Relaxed structures from a DFT study of S on C's site next to interstitial H in SiC (P63mc)

They can include metastable forms and reference structures, such as a clean host or a free molecule. Learned potentials proposed many of the starting structures, and made any amorphous part.

A periodic cell (C79HSSi80, charge +1), relaxed in HSE06:
161
Lattice="-6.1457 10.6446 0 7.6821 -2.6612 -10.0564 -12.2914 -5.3223 0" pbc="T T T"
Si -6.143 -5.324 -10.055
Si -1.534 -2.663 -10.054
Si 3.075 -0.001 -10.055
Si -4.61 2.664 -10.053
Si 0 -5.318 -10.05
C -6.145 -5.325 -8.173
C -3.076 -5.278 -8.202
C -7.67 -2.686 -8.174
C -4.61 -2.656 -8.171
C -1.532 -2.655 -8.171
C 1.536 -2.656 -8.172
C 4.6 -2.663 -8.171
C -6.111 -0.001 -8.172
C -3.059 0.002 -8.172
C 0.001 -0.01 -8.174
C 3.075 0.002 -8.169
S -9.218 0.058 -8.18
C 1.523 2.633 -8.175
C -10.821 2.671 -8.212
C -7.618 2.676 -8.208
C -4.603 2.662 -8.168
C -1.539 2.658 -8.171
C -6.147 5.335 -8.169
C -3.088 5.325 -8.173
C -0.037 5.317 -8.176
Si -3.07 -3.538 -7.551
Si -4.591 -6.202 -7.533
Si -6.126 -3.579 -7.539
Si 0.001 -3.545 -7.543
Si -7.474 -1.005 -7.459
Si -4.572 -0.89 -7.539
Si -1.531 -0.892 -7.542
Si 1.539 -0.889 -7.543
Si 4.614 -0.887 -7.542
Si -0.022 1.743 -7.542
Si -6.132 1.781 -7.534
Si -3.074 1.773 -7.54
Si 3.073 1.763 -7.53
Si 1.327 4.316 -7.461
Si -4.623 4.44 -7.542
Si -1.578 4.43 -7.542
Si -7.698 4.453 -7.535
Si -3.082 7.1 -7.544
Si -0.016 7.1 -7.539
Si -9.219 2.258 -7.379
H -9.221 3.647 -6.821
C -7.686 -6.208 -5.651
C -3.077 -3.545 -5.658
C -1.538 -0.887 -5.653
C 1.535 -0.884 -5.652
C -3.074 1.774 -5.651
C -0.004 1.772 -5.654
C -4.609 4.437 -5.65
C -1.54 4.434 -5.654
C -6.145 7.103 -5.65
C -3.075 7.097 -5.652
C -9.22 -3.544 -5.646
C -6.148 -3.548 -5.648
C -10.774 -0.901 -5.628
C -7.665 -0.898 -5.626
C -4.607 -0.886 -5.65
C -12.292 1.771 -5.649
C -9.22 1.767 -5.59
C -6.146 1.774 -5.644
C -10.78 4.449 -5.63
C -7.662 4.451 -5.632
Si -6.156 -5.318 -5.015
Si -7.678 -2.678 -5.007
Si -4.607 -2.663 -5.027
Si -1.542 -2.663 -5.04
Si -9.219 -0.006 -5.021
Si -6.126 0.009 -5.008
Si -3.07 0.001 -5.028
Si -0.003 -0.002 -5.035
Si 3.072 -0.001 -5.034
Si 1.53 2.64 -5.008
Si -10.77 2.673 -4.996
Si -7.668 2.674 -4.996
Si -4.607 2.665 -5.027
Si -1.541 2.66 -5.03
Si -9.221 5.328 -5.024
Si -6.138 5.331 -5.026
Si -3.074 5.322 -5.036
Si -0.019 5.33 -5.012
Si -4.61 7.985 -5.038
Si -1.537 7.985 -5.037
C -9.217 -5.315 -3.151
C -0.003 0.006 -3.153
C -13.82 2.659 -3.152
C -3.066 5.318 -3.152
C -7.692 7.979 -3.155
C -10.757 -2.665 -3.135
C -7.682 -2.662 -3.136
C -4.612 -2.662 -3.142
C -12.293 0 -3.137
C -9.219 -0.008 -3.144
C -6.143 0.001 -3.134
C -3.075 -0.001 -3.144
C -10.76 2.662 -3.122
C -7.677 2.662 -3.123
C -4.608 2.661 -3.141
C -1.537 2.661 -3.148
C -12.296 5.325 -3.133
C -9.221 5.323 -3.138
C -6.146 5.32 -3.142
C -4.609 7.983 -3.14
Si -15.343 3.559 -2.554
Si -6.168 8.879 -2.557
Si -10.756 -4.438 -2.514
Si -7.679 -4.432 -2.508
Si -12.296 -1.776 -2.513
Si -9.217 -1.777 -2.508
Si -6.144 -1.775 -2.508
Si -3.078 -1.774 -2.517
Si -13.827 0.887 -2.517
Si -10.754 0.885 -2.508
Si -7.681 0.885 -2.508
Si -4.606 0.889 -2.509
Si -1.542 0.889 -2.52
Si -6.141 3.547 -2.508
Si -3.071 3.544 -2.516
Si -12.292 3.552 -2.506
Si -9.218 3.551 -2.507
Si -10.757 6.21 -2.51
Si -7.684 6.207 -2.52
Si -4.606 6.186 -2.549
C -15.341 3.557 -0.659
C -4.607 6.184 -0.65
C -6.169 8.877 -0.662
C -10.755 -4.435 -0.624
C -12.296 -1.773 -0.629
C -9.214 -1.773 -0.626
C -6.146 -1.773 -0.622
C -13.825 0.886 -0.625
C -10.753 0.885 -0.62
C -7.682 0.885 -0.621
C -4.608 0.888 -0.62
C -1.542 0.889 -0.634
C -12.291 3.549 -0.616
C -9.217 3.548 -0.619
C -6.143 3.547 -0.618
C -3.071 3.547 -0.624
C -13.823 6.213 -0.625
C -10.755 6.209 -0.62
C -7.684 6.206 -0.626
C -9.221 8.87 -0.624
Si -4.609 7.983 -0.301
Si -10.755 -2.648 -0.008
Si -15.351 -0.008 -0.011
Si -12.287 -0.004 -0.001
Si -6.145 0 0.001
Si -3.074 0.001 -0.001
Si -0.009 0.01 -0.018
Si -13.815 2.653 -0.01
Si -10.751 2.659 -0.001
Si -7.683 2.656 -0.002
Si -15.357 5.334 -0.014
Si -9.225 5.319 -0.001
Si -6.158 5.315 -0.012
Si -10.761 7.984 -0.001
Si -7.697 7.974 -0.015

A periodic cell (C79HSSi80, charge +1), relaxed in DD-r2SCAN (15.1% exact exchange):
161
Lattice="-6.1389 10.6329 0 7.6736 -2.6582 -10.0476 -12.2778 -5.3164 0" pbc="T T T"
Si -6.136 -5.318 -10.045
Si -0.001 -5.312 -10.04
Si -1.532 -2.66 -10.045
Si 1.535 -2.658 -10.046
Si 3.072 0 -10.045
Si -4.605 2.661 -10.043
C -6.137 -5.32 -8.164
C -3.072 -5.27 -8.195
C -7.661 -2.682 -8.166
C -4.605 -2.653 -8.163
C -1.531 -2.651 -8.163
C 1.534 -2.653 -8.164
C 4.594 -2.66 -8.163
C -6.105 -0.001 -8.164
C -3.056 0.002 -8.165
C 0.001 -0.009 -8.166
C 3.071 0.003 -8.162
S -9.208 0.056 -8.173
C 1.521 2.632 -8.166
C -10.809 2.667 -8.206
C -7.609 2.672 -8.202
C -4.598 2.659 -8.16
C -1.538 2.655 -8.163
C -6.141 5.328 -8.161
C -3.085 5.32 -8.165
C -0.037 5.311 -8.168
Si -4.582 -6.197 -7.525
Si -6.119 -3.575 -7.532
Si -3.066 -3.534 -7.544
Si 0.001 -3.541 -7.536
Si -7.467 -1.004 -7.452
Si -4.567 -0.889 -7.531
Si -1.53 -0.89 -7.535
Si 1.537 -0.888 -7.536
Si 4.609 -0.885 -7.535
Si -0.022 1.742 -7.534
Si -6.125 1.779 -7.527
Si -3.071 1.772 -7.533
Si 3.07 1.761 -7.522
Si 1.326 4.312 -7.454
Si -7.693 4.446 -7.526
Si -4.619 4.435 -7.534
Si -1.577 4.425 -7.535
Si -3.078 7.092 -7.537
Si -0.017 7.093 -7.532
Si -9.209 2.252 -7.376
H -9.212 3.64 -6.833
C -3.073 -3.541 -5.652
C -7.678 -6.201 -5.645
C -9.21 -3.54 -5.64
C -6.141 -3.543 -5.642
C -10.762 -0.899 -5.623
C -7.657 -0.897 -5.622
C -4.601 -0.885 -5.644
C -1.536 -0.885 -5.648
C 1.533 -0.883 -5.646
C -12.278 1.77 -5.644
C -9.21 1.767 -5.586
C -6.139 1.772 -5.639
C -3.071 1.772 -5.645
C -0.004 1.77 -5.648
C -10.767 4.445 -5.623
C -7.655 4.447 -5.625
C -4.604 4.432 -5.644
C -1.539 4.43 -5.648
C -6.138 7.095 -5.645
C -3.071 7.09 -5.647
Si -6.149 -5.312 -5.01
Si -7.67 -2.675 -5.002
Si -4.602 -2.659 -5.022
Si -1.54 -2.659 -5.034
Si -9.209 -0.003 -5.016
Si -6.12 0.01 -5.003
Si -3.066 0.001 -5.022
Si -0.003 -0.002 -5.03
Si 3.068 -0.001 -5.029
Si 1.529 2.638 -5.003
Si -10.759 2.67 -4.989
Si -7.659 2.672 -4.99
Si -4.602 2.662 -5.022
Si -1.54 2.657 -5.024
Si -9.211 5.324 -5.017
Si -6.132 5.325 -5.021
Si -3.072 5.317 -5.031
Si -0.019 5.325 -5.007
Si -4.605 7.977 -5.033
Si -1.535 7.976 -5.032
C -0.003 0.006 -3.15
C -7.684 7.971 -3.151
C -9.207 -5.308 -3.148
C -10.745 -2.661 -3.133
C -7.673 -2.658 -3.133
C -4.607 -2.659 -3.139
C -12.28 0 -3.134
C -9.209 -0.006 -3.141
C -6.137 0.001 -3.131
C -3.072 0 -3.141
C -13.805 2.656 -3.149
C -10.748 2.66 -3.119
C -7.669 2.66 -3.119
C -4.603 2.659 -3.138
C -1.536 2.659 -3.145
C -12.283 5.319 -3.13
C -9.211 5.318 -3.134
C -6.139 5.315 -3.139
C -3.063 5.312 -3.148
C -4.604 7.975 -3.138
Si -15.327 3.555 -2.552
Si -6.161 8.869 -2.554
Si -10.744 -4.433 -2.511
Si -7.671 -4.427 -2.506
Si -12.282 -1.774 -2.51
Si -9.207 -1.775 -2.505
Si -6.137 -1.772 -2.505
Si -3.075 -1.772 -2.514
Si -13.812 0.887 -2.515
Si -10.742 0.884 -2.505
Si -7.673 0.884 -2.505
Si -4.601 0.888 -2.506
Si -1.54 0.889 -2.517
Si -12.278 3.549 -2.503
Si -9.208 3.547 -2.503
Si -6.134 3.543 -2.505
Si -3.068 3.541 -2.513
Si -10.745 6.203 -2.507
Si -7.676 6.201 -2.517
Si -4.602 6.18 -2.547
C -15.325 3.552 -0.659
C -6.161 8.867 -0.661
C -10.744 -4.43 -0.624
C -12.282 -1.77 -0.628
C -9.204 -1.77 -0.626
C -6.139 -1.77 -0.621
C -13.81 0.886 -0.624
C -10.741 0.884 -0.618
C -7.673 0.885 -0.62
C -4.604 0.888 -0.619
C -1.54 0.889 -0.633
C -12.278 3.546 -0.615
C -9.207 3.544 -0.617
C -6.136 3.544 -0.616
C -3.068 3.544 -0.623
C -13.808 6.207 -0.624
C -10.744 6.203 -0.618
C -7.676 6.2 -0.624
C -4.602 6.179 -0.649
C -9.21 8.861 -0.622
Si -4.604 7.975 -0.299
Si -10.743 -2.644 -0.008
Si -15.334 -0.007 -0.01
Si -12.273 -0.003 0
Si -3.071 0.002 0
Si -0.01 0.01 -0.018
Si -13.801 2.651 -0.009
Si -10.74 2.657 0
Si -7.674 2.654 -0.001
Si -15.34 5.329 -0.014
Si -9.215 5.314 0
Si -6.151 5.31 -0.011
Si -10.749 7.975 0
Si -7.688 7.966 -0.014
